Computed values

crystal  space group  case  functional  remark  result
NbHfO₄  C2/m  -  PBE  -  density of states within about 0.4 eV of the Fermi energy 0.143 states/eV per atom
In3NAsSb  P3m1  +0.8% biaxial strain in the (0001) plane  LDA  -  density of states within about 0.4 eV of the Fermi energy 0.154 states/eV per atom
HfW₄Si₇  Amm2  under 4 GPa  vdW-DF-cx  -  density of states within about 0.4 eV of the Fermi energy 0.167 states/eV per atom
NiRu₅Ge₃Si₃  Imm2  -  LDA  -  density of states within about 0.4 eV of the Fermi energy 0.432 states/eV per atom
ZrTi4V2N7  R3m  -1% biaxial strain in the (0001) plane  PBE  -  density of states within about 0.4 eV of the Fermi energy 0.518 states/eV per atom; direction-averaged in-plane stress σ_ip (positive for tension) -5.298 GPa
Mo₂WN₃  P6₃/mmc  -  r2SCAN  -  density of states within about 0.4 eV of the Fermi energy 0.455 states/eV per atom; energy relative to the ordered P6̄m2 structure -2.648 meV/atom
IrTiSr₂O₆  P4/mbm  -  PBE+U  doubtful: the average over energy may be far from the value at the Fermi level itself, and can even change the other way  density of states within about 0.4 eV of the Fermi energy 0.328 states/eV per atom
Ni₈CoFe₃  P2/m  under biaxial strain of +3% in the (010) plane  PBE  -  density of states within about 0.4 eV of the Fermi energy 0.813 states/eV per atom; spin polarisation near the Fermi level -53.79 %; max. atomic spin moment m_s 2.818 μ_B